crystal; space group; system; functional; remark; result
Mo3GeSi5; Imm2; (010) surface, 9.6 Å film; DFT (r2SCAN); -; "avg. NN distance rNN 2.558 Å; height difference between the highest and lowest nuclei in the film 8.012 Å; closest atom–atom distance 2.503 Å"
orthorhombic CaPdAs2(001) slab; Cmcm; 6.9 Å thin film; DFT (PBEsol); -; DOS within ~0.2 eV of EF 0.528 states/eV per atom
Y4RuPt3; P4/mmm; (110) surface, 4.8 Å film; optPBE-vdW; doubtful: it includes the strain energy of another functional's geometry; surface energy 1.22 J/m^2
tetragonal Ir8Cu(110) slab; I4/mmm; 22.9 Å thin film; DFT (PBEsol); -; surface energy 3.26 J/m^2
monoclinic MgIn2Se2Te2; C2; -; DFT (PBEsol); -; formation energy per atom -0.56 eV per atom
hexagonal K2NaBi; P63/mmc; -; hybrid DFT (HSE06); -; calculated VBM–CBM gap 0.41 eV
spinel Ni2GeO4; -; point defect H_O, 1 out of 16; PBEsol+U; -; "total magnetic moment per cell 15 μB; largest local spin magnetic moment μ_spin 1.791 μB"
tetragonal ordered AlP0.5Sb0.5(110) slab; I-42d; 6.2 Å thin film; hybrid DFT (HSE06); -; calculated VBM–CBM gap 0.65 eV
cubic MgMnCr4Se8; F-43m; neutral point defect V_Cr, 28 atoms/cell; DFT (r2SCAN); -; "total magnetic moment per cell 28 μB; largest local spin magnetic moment μ_spin 4.278 μB"
orthorhombic WNiAl(100) slab; Cmmm; 8.1 Å thin film; hybrid DFT (HSE06); -; work function 4.48 eV
tetragonal Cs2GeCl5I; I4mm; -; DFT (PBEsol); -; "mh* (harmonic average over directions) 0.959 m_e; shear modulus (VRH average) 6.51 GPa; VRH Young's modulus 16.50 GPa; stiffness matrix element C11 22.59 GPa; stiffness matrix element C12 6.52 GPa; stiffness matrix element C13 8.77 GPa"
Ba5Pd2Bi; Fmmm; neutral Ba vacancy (14-fold site), 32-atom cell; DFT (r2SCAN); -; "average nearest-neighbor outward relaxation at the defect site -0.059 Å; displacement d_max of the most displaced host atom 0.291 Å"
triclinic Na3MgHP2O8; P-1; neutral point defect V_Na (3-fold site), 45 atoms/cell; r2SCAN+D3(BJ); -; "total magnetic moment per cell 1 μB; largest local spin magnetic moment μ_spin 0.097 μB"
HfFeCo4; F-43m; neutral H interstitial, 24-atom cell; DFT (r2SCAN); -; displacement d_max of the most displaced host atom 0.212 Å
hexagonal Pt2Te(10-10) slab; P63/mmc; 13.5 Å thin film; PET-OMat-S (machine-learned potential); -; surface energy 1.18 J/m^2
monoclinic LaCu2F6(010) slab; C2/m; 8.1 Å thin film; DFT (r2SCAN); -; calculated VBM–CBM gap 0.33 eV
cubic Cs2KNiF6; Fm-3m; -; DFT (PBEsol); doubtful; mean atomic volume 17.5 Å^3/atom
tetragonal ordered GaAs0.4Sb0.6(100) slab; I-4m2; 4.2 Å thin film; hybrid DFT (HSE06); -; ionisation energy 5.11 eV
monoclinic RhPoBr; C2/m; two-dimensional (2D) nanosheet, layer count 3; r2SCAN+D3(BJ); -; ionisation energy 5.01 eV
alpha-WO3; P4/ncc; point defect Fe_W, 1 out of 8; r2SCAN+rVV10; doubtful: the cell isn't fully relaxed; "total magnetic moment per cell 4 μB; largest local spin magnetic moment μ_spin 1.977 μB"
rhombohedral Y4Pd2Ag(10-11) slab; R-3m; 8.4 Å thin film; DFT (r2SCAN); -; work function 2.81 eV
tetragonal BaCaLa2Rh; P4/mmm; neutral point defect O_i, 30 atoms/cell; DFT (PBEsol); -; DOS within ~0.4 eV of EF 1.098 states/eV per atom
rhombohedral ZrTa2WC4; R3m; -; MACE-MPA-0 (machine-learned potential); -; "stiffness matrix element C44 223.5 GPa; Voigt-Reuss-Hill Poisson ratio ν_VRH 0.273; longitudinal sound speed in the polycrystalline material 6.968 km s⁻¹; polycrystalline shear wave velocity 3.895 km s⁻¹; Debye temperature from elastic constants 574.1 K"
monoclinic ordered Sn0.5Si1.5GeC; Pm; point defect Bi_Sn (site 1 of 2), 1 out of 4; hybrid DFT (HSE06); -; DOS within ~0.4 eV of EF 0.102 states/eV per atom